DFT results

α-cristobalite SiO2(101) with 4.9 single silanols per nm², band of the symmetric C-H stretch of CH3 bonded to O (3 modes per cell) at the reacting site after the step O-H* + Si(nPr)(OMe)3 → O-Si(OMe)3* + C3H8, 1.6 nm² cell | GGA-PBEsol (remark: such values missed their lab check in r2SCAN+rVV10; the product may have lower forms) | intensity-weighted average harmonic wavenumber: 2945 cm^-1
(0001) surface of β-Si3N4 bearing 6.0 NH2 and 6.0 NH per square nanometer, band of the Si-N stretch of NH bonded to Hf and Si (mixed with the motion of the slab's own bonds; twist of NH2 bonded to Hf and Si; 2 modes per cell) at the reacting site before the step N-Hf(NH2)(NMe2)2* + NH3 → N-Hf(NH2)2(NMe2)* + HNMe2 (earlier: Hf(NMe2)4 binds at N-H and loses NMe2 as HNMe2, then NH3 replaces the grafted group's NMe2 with NH2, releasing HNMe2), A_cell = 1.5 nm² | r²SCAN+rVV10 (remark: such values missed their lab check in r2SCAN+rVV10) | intensity-weighted average harmonic wavenumber: 889 cm^-1
H-terminated Si(100)-(2×1) (one H per dimer atom), band of the skeletal bend at N bonded to two C and Hf (mixed with the skeletal bend at Hf bonded to three N and Si; the 3rd highest in wavenumber of 3 such; 2 modes per cell) at the reacting site after the step Si-H* + Hf(NEt2)4 → Si-Hf(NEt2)3* + HNEt2, A_cell = 1.2 nm² | GGA-PBEsol (remark: the product may have lower forms) | intensity-weighted average harmonic wavenumber: 374 cm^-1
hydroxylated m-HfO2(-111) with 2.3 terminal and 2.3 bridging OH groups per nm², band of the skeletal bend at N bonded to two C, Hf and Si (mixed with the skeletal bend at Si bonded to two C, N and O; Hf-O stretch of O bonded to Hf and Si; one mode per cell) at the reacting site after the step O-H* + SiMe2(NMe2)2 → O-SiMe2(NMe2)* + HNMe2, A_cell = 1.3 nm² | rev-vdW-DF2 (remark: such values missed their lab check in r2SCAN+rVV10; the product may have lower forms) | harmonic frequency ω: 450 cm^-1